Simulation summary

Experimentally, Cu1 Ge1 O3 (Pmma) has a density of 5.11 g/cm³. We ran r²SCAN+U on Cu1 Ge1 O3 (P21/c) and found that its calculated density is 5.98 g/cm³ and its signed distance to the hull of all other phases (positive above) is 61 meV per atom. We ran r²SCAN+D4 on Li3 Se4 (C2/m) and found that its calculated density is 3.63 g/cm³ and its signed distance to the hull of all other phases (positive above) is 84 meV per atom. When MnCrN2 (P4/mmm) is calculated with r2SCAN, the calculated density is 6.19 g/cm³, the signed distance to the hull of all other phases (positive above) is 1 meV per atom, the crystal binding energy relative to isolated atoms is 4.80 eV per atom and the density of states at the Fermi level is 0.16 per eV per atom. When Al5 B6 Co1 O18 (P-1) is calculated with r2SCAN, the calculated density is 3.83 g/cm³, the signed distance to the hull of all other phases (positive above) is 14 meV per atom and the crystal binding energy relative to isolated atoms is 6.47 eV per atom. We ran r2SCAN on Ba1 S9 (C2) and found that its calculated density is 2.37 g/cm³ and its crystal binding energy relative to isolated atoms is 3.34 eV per atom. When Au1 Sb1 Te3 (R-3m) is calculated with r²SCAN+D4, the calculated density is 8.32 g/cm³, the signed distance to the hull of all other phases (positive above) is 56 meV per atom and the density of states at the Fermi level is 0.48 per eV per atom. Experiment gives TiAl3 (I4/mmm) a density of 3.36 g/cm³. When L12 TiAl3 is calculated with PBEsol, the calculated density is 3.47 g/cm³, the signed distance to the hull of all other phases (positive above) is 35 meV per atom and the density of states at the Fermi level is 0.59 per eV per atom. When Cd2 S1 Se7 Si3 (P1) is calculated with r2SCAN, the calculated density is 4.29 g/cm³, the signed distance to the hull of all other phases (positive above) is 33 meV per atom and the crystal binding energy relative to isolated atoms is 3.42 eV per atom. We ran r2SCAN on AgAuZn2 (P4/mmm) and found that its calculated density is 11.63 g/cm³, its signed distance to the hull of all other phases (positive above) is 19 meV per atom, its crystal binding energy relative to isolated atoms is 2.45 eV per atom and its density of states at the Fermi level is 0.23 per eV per atom. When pyrite CuTe2 is calculated with LDA, the calculated density is 7.89 g/cm³, the signed distance to the hull of all other phases (positive above) is 25 meV per atom and the density of states at the Fermi level is 0.54 per eV per atom. We ran r2SCAN on Ca3 Sb2 (Pnma) and found that its calculated density is 3.74 g/cm³, its signed distance to the hull of all other phases (positive above) is -1 meV per atom and its crystal binding energy relative to isolated atoms is 3.49 eV per atom. When DyMgNi4 (F-43m) is calculated with r2SCAN, the calculated density is 8.43 g/cm³, the signed distance to the hull of all other phases (positive above) is -40 meV per atom and the density of states at the Fermi level is 0.67 per eV per atom. When ZrNb5 (P-3m1) is calculated with r²SCAN+rVV10, the calculated density is 8.25 g/cm³, the signed distance to the hull of all other phases (positive above) is 59 meV per atom, the crystal binding energy relative to isolated atoms is 6.54 eV per atom and the density of states at the Fermi level is 1.43 per eV per atom. When Ti3Ta2Ge3 (P63/mcm) is calculated with r2SCAN, the calculated density is 9.01 g/cm³, the signed distance to the hull of all other phases (positive above) is 33 meV per atom, the crystal binding energy relative to isolated atoms is 5.78 eV per atom and the density of states at the Fermi level is 0.65 per eV per atom. We ran r²SCAN+rVV10 on Cs3RbSiTe4 (P-43n) (no spin) and found that its calculated density is 4.07 g/cm³ and its crystal binding energy relative to isolated atoms is 3.03 eV per atom. When As2 Cu4 Mg1 (P42/mnm) is calculated with r2SCAN, the calculated density is 6.89 g/cm³, the signed distance to the hull of all other phases (positive above) is 51 meV per atom, the crystal binding energy relative to isolated atoms is 3.43 eV per atom and the density of states at the Fermi level is 0.16 per eV per atom. We ran r2SCAN on Fe4 Pd3 Pt1 (P4/mmm) and found that its calculated density is 11.12 g/cm³, its signed distance to the hull of all other phases (positive above) is 11 meV per atom, its crystal binding energy relative to isolated atoms is 4.75 eV per atom and its density of states at the Fermi level is 0.61 per eV per atom. When N2 Nb1 Sc1 (R-3m) is calculated with PBEsol, the calculated density is 6.46 g/cm³, the signed distance to the hull of all other phases (positive above) is 120 meV per atom and the density of states at the Fermi level is 0.36 per eV per atom. When Si2 V5 W1 (Pmn21) is calculated with r2SCAN, the calculated density is 7.83 g/cm³, the signed distance to the hull of all other phases (positive above) is 0 meV per atom, the crystal binding energy relative to isolated atoms is 5.56 eV per atom and the density of states at the Fermi level is 1.26 per eV per atom. We ran r²SCAN+rVV10 on Ga1 Re2 Se5 (P-1) and found that its calculated density is 7.79 g/cm³, its signed distance to the hull of all other phases (positive above) is 14 meV per atom and its crystal binding energy relative to isolated atoms is 4.57 eV per atom. When HgTe2 (P-4m2) is calculated with r²SCAN+rVV10, the calculated density is 7.99 g/cm³, the signed distance to the hull of all other phases (positive above) is 263 meV per atom, the crystal binding energy relative to isolated atoms is 1.76 eV per atom and the density of states at the Fermi level is 0.57 per eV per atom. We ran r²SCAN+rVV10 on ScZrSb2 (P4/mmm) and found that its calculated density is 6.35 g/cm³, its signed distance to the hull of all other phases (positive above) is 56 meV per atom, its crystal binding energy relative to isolated atoms is 4.87 eV per atom and its density of states at the Fermi level is 0.48 per eV per atom. As measured, B1 N1 (cubic, F-43m) has a density of 3.5 g/cm³ (approximate). As measured, B1 N1 (phase not stated) has a cohesive energy of 6.68 eV per atom (heats of formation). We ran r2SCAN on B1 N1 (Amm2) and found that its calculated density is 2.59 g/cm³ and its crystal binding energy relative to isolated atoms is 6.71 eV per atom. We ran r2SCAN on Mn1 Ni1 Si4 (P4/mmm) and found that its calculated density is 4.67 g/cm³, its crystal binding energy relative to isolated atoms is 4.64 eV per atom and its density of states at the Fermi level is 0.222 per eV per atom. We ran r²SCAN+rVV10 on Ge1 S4 Tl2 (P-1) and found that its calculated density is 5.46 g/cm³, its signed distance to the hull of all other phases (positive above) is 22 meV per atom and its crystal binding energy relative to isolated atoms is 3.41 eV per atom. When Be2 Ge1 P4 Sn1 (I-42m) is calculated with r2SCAN, the calculated density is 3.70 g/cm³, the signed distance to the hull of all other phases (positive above) is 11 meV per atom and the crystal binding energy relative to isolated atoms is 3.84 eV per atom. We ran PBE0 on Ba3 Bi4 O12 (P4/mmm) and found that its calculated density is 7.75 g/cm³ and its signed distance to the hull of all other phases (positive above) is 31 meV per atom. We ran r2SCAN on Al2 Lu1 O6 Sc1 (Pmn21) and found that its calculated density is 6.39 g/cm³, its signed distance to the hull of all other phases (positive above) is 29 meV per atom and its crystal binding energy relative to isolated atoms is 6.84 eV per atom. We ran r2SCAN on Al4 C2 S1 Se1 (I-4) and found that its calculated density is 3.19 g/cm³, its signed distance to the hull of all other phases (positive above) is 8 meV per atom and its crystal binding energy relative to isolated atoms is 5.02 eV per atom. When Dy2NiCu3Si4 (P-4m2) is calculated with r2SCAN, the calculated density is 7.47 g/cm³, the signed distance to the hull of all other phases (positive above) is 0 meV per atom and the density of states at the Fermi level is 0.30 per eV per atom. When Ga1 In1 Te2 (I-42d) is calculated with r²SCAN+rVV10, the calculated density is 5.63 g/cm³ and the crystal binding energy relative to isolated atoms is 2.93 eV per atom. When BaCaTaN3 (P21/c) is calculated with r2SCAN, the calculated density is 6.18 g/cm³, the signed distance to the hull of all other phases (positive above) is 18 meV per atom and the crystal binding energy relative to isolated atoms is 5.79 eV per atom.